Q: What does SevenNet-l3i5 (machine-learned potential) give for NiAs-type MnSe [P63/mmc] (+3% biaxial strain in the (0001) plane) (remark: without LO-TO splitting)?
A: The highest zone-center phonon is 203 cm-1.

Task: estimate the PBE result for an isolated sheet of GeSe (in-plane uniaxial ε = -1%, ⊥ shortest lattice translation).
Answer: calculated smallest direct gap 0.860 eV

Q: What does PBE give for WVO$_5$ [I4mm, no. 107] (in the unit cell of IrWO$_5$)?
A: The calculated band gap is 0.00 eV.

Q: What does PBE0@PBE give for PbLi$_4$O$_4$ [Cmcm, no. 63]?
A: The calculated band gap is 3.71 eV.

Q: What does HSE06 give for PVO$_4$ [Cmmm, no. 65] (in the unit cell of PNbO$_4$)?
A: The calculated band gap is 0.00 eV.

Q: What does PBE give for GeSi$_4$C$_4$Sn [Imm2, no. 44]?
A: The longest distance from Si to its first shell of neighbours is 1.961 Å.

Task: estimate the PET-OMat-S (machine-learned potential) result for Hf$_3$CN$_2$ [P$\bar{3}$m1, no. 164] (uniaxial strain ε = -2% along [0001]).
Answer: volume 11.9 Å³/atom

Q: What does PBE0 give for Zn$_3$MgS$_2$Te$_2$ [P3m1, no. 156]?
A: The calculated smallest direct gap is 2.108 eV.

Q: What does PBEsol give for WGeSi [Cm, no. 8] (uniaxial strain ε = -1.6% along [001])?
A: The lattice constant a is 8.642 Å, the lattice constant b is 3.270 Å, the lattice constant c is 12.43 Å, the density is 11.24 g/cm³, the mean distance to the nearest neighbour is 2.610 Å and the shortest distance from W to its first shell of neighbours is 2.571 Å.

Task: estimate the MACE-MPA-0 (machine-learned potential) result for InYN$_2$ [R$\bar{3}$m, no. 166] (in the unit cell of ScInN$_2$) (remark: without LO-TO splitting).
Answer: highest zone-center phonon 590 cm-1

Q: What does GW (G₀W₀@PBE) give for wurtzite SiGe [P6$_3$mc, no. 186] (uniaxial strain ε = -3% along [11$\bar{2}$0])?
A: The calculated smallest direct gap is 0.790 eV.

Q: What does PBEsol give for Al$_4$PN$_3$ [P$\bar{4}$3m, no. 215]?
A: The lattice constant a is 4.656 Å, the density is 2.976 g/cm³ and the mean distance to the nearest neighbour is 1.992 Å.